Simulation summary

diamond cubic Si (space group Fd3̄m), complex of substitutional tellurium and substitutional carbon (Te_Si–C_Si) / HSE06 / binding energy for EF at the VBM (> 0 is attractive): -0.22 eV / binding energy for EF at midgap (> 0 is attractive): 0.40 eV / binding energy for EF at the CBM (> 0 is attractive): 1.01 eV / binding energy for neutral defects (> 0 is attractive): 1.01 eV